First-principles data

Formula  Symmetry  Method  ΔHf [eV atom⁻¹]
PtLa2O4  #64  DFT-r2SCAN  -2.81